| crystal | case | method | remark | result |
|---|---|---|---|---|
| H-elimination step cyclo[C(CHCH₃)CHCHCHCHCH]* → cyclo[C(CHCH₂)CHCHCHCHCH]* + H* on an Ru(101̄1) slab | - | harmonic transition-state theory on RPBE//rev-vdW-DF2 | - | log10 of the forward rate coefficient in s⁻¹ at 200 °C 8.6; log10 of the forward rate coefficient in s⁻¹ at 300 °C 9.4; log10 of the forward rate coefficient in s⁻¹ at 400 °C 9.9; log10 of the site-normalized backward rate constant in s⁻¹ at unit coverages, 300 °C 5.8 |
| B-doped wurtzite AlN with B on 8.33% of cation sites | (0001) film at +2% biaxial strain, one quasi-random Al44B4N48 cell, uniform polarization reversal through the layered hexagonal structure | LDA | - | spontaneous polarisation along c, taken as half the switched charge 129.9 μC cm⁻² |
| P21/c ZrO₂ doped with 6.25% Si on cation sites, the dopants filling adjacent cation planes in turn perpendicular to the b axis of the polar phase | stress-free, Zr30Si2O64 cell | PBEsol | not checked against measurements; the monoclinic phase is strongly distorted | ΔE relative to the polar Pca2_1 phase -56.7 meV per formula unit |
| amorphous organosilica (SiCOH) with a quarter of its siloxane linkages replaced by Si-CH₂-Si (represented by Si₃₂C₁₆O₄₈H₃₂) | one H2O molecule, at one cell's lowest site, centred 2.19 Å from the nearest atom of the undisturbed glass, closest contact H to O 1.96 Å | rev-vdW-DF2 on r2SCAN+rVV10 geometries | not checked against measurements; the glass is a bond-switching model | binding energy of the dissolved species in the host (free gas as zero, negative if bound) -0.43 eV |